Simulation summary

| Crystal | Space group | Method | Result |
|---|---|---|---|
| rubidium sodium zinc telluride RbNaZnTe2 | No. 66 | r²SCAN | ε_∞ 4.90 |
| aluminum tantalum oxide AlTaO4 | No. 109 | r²SCAN | ε_∞ 4.31; frequency of the softest optical mode at the Brillouin-zone center 107 cm⁻¹; highest zone-centre vibrational frequency including the LO shift 891 cm⁻¹ |
| CsSnF3 | R3c | r²SCAN | ε_∞ 2.56; frequency of the softest optical mode at the Brillouin-zone center 54 cm⁻¹; highest zone-centre vibrational frequency including the LO shift 479 cm⁻¹; mean polar phonon frequency 96 cm⁻¹ |
| tetragonal RbCaF3 | - | HSE06 | ε_∞ 2.01; lowest optic-mode frequency ω_opt,min 12 cm⁻¹; maximum phonon frequency ω_max 470 cm⁻¹ |
| Li2SiS3 | No. 36 | r²SCAN | ε_∞ 4.09 |
| NbO2(ClO2) | No. 7 | r²SCAN | ε_∞ 4.45 |
| SbTeBr | No. 62 | r²SCAN | ε_∞ 9.44 |
| Tm3ScTe6 | Fdd2 | r²SCAN | ε_∞ 8.71; lowest optic-mode frequency ω_opt,min 34 cm⁻¹; highest zone-centre vibrational frequency including the LO shift 221 cm⁻¹; maximum principal refractive index n_max 3.00; largest principal Born effective charge of Sc 4.67 e |